Calculated properties

tetragonal Cs2USe4 (I4/mmm, No. 139) | r2SCAN meta-GGA | volume 38 Å³/atom
Ag$_2$MnTeO$_6$ (No. 146) | SevenNet-0+D3(BJ) (machine-learned potential) | volume 13 Å³/atom
VPt (No. 129), on the lattice of VNi | DFT (PBEsol) | density of states within about 0.2 eV of the Fermi level 0.723 states/eV per atom | mean Fermi velocity 3.660 10⁵ m/s
CuGaSi$_2$O$_6$ (No. 146), +2% biaxial strain in the (0001) plane, other dimensions held | r2SCAN meta-GGA | energy relative to the unstrained cell 12.82 meV/atom | mean in-plane stress, positive in tension 11.54 GPa